Computed values

rock-salt MgO, Pt dopant on a Mg site, charge -1, spin 1/2, about D4h symmetry, nucleus: Mg with 6 O at 1.89 to 2.14 Å, 4.34 Å from the atom with the most spin, mean of 2 alike by DD-PBE0 on HSE06 geometries -> ²⁵Mg NQCC -15.3 MHz, Voronoi spin population of the atom -0.001 electrons